tetragonal Hf2 O6 Pb1 Sr1 in P4/mmm by MACE-MPA-0 (machine-learned potential) → ΔE<sub>f</sub> -3.12 eV/atom
trigonal Li2 Na2 O1 Se3 in P3m1 by MACE-MPA-0+D3(BJ) (machine-learned potential) → ΔE<sub>f</sub> -0.92 eV/atom
ZnGeN2 in Ima2 by PET-MAD-S 1.6 (machine-learned potential) → ΔE<sub>f</sub> 0.09 eV/atom
orthorhombic Ag1 Pd3 in Cmmm by MACE-MPA-0 (machine-learned potential) → ΔE<sub>f</sub> -0.03 eV/atom